Sc₄Ir₃Hg₂ (R3̄m) / DFT (r2SCAN) / energy of formation -0.73 eV per atom
Ti₂VC₃ (P6₃/mmc) / DFT (r2SCAN) / energy of formation -0.81 eV per atom
LuSbSe3 (C2/c), (110) surface, slab: large / the study of adsorption in HSE06+D4 (starting from r2SCAN+rVV10's structures) / adsorption energy of CO by HSE06+D4 -0.66 eV
Ti₂Al₅Si (P4̄m2) / DFT (r2SCAN) / energy of formation -0.44 eV per atom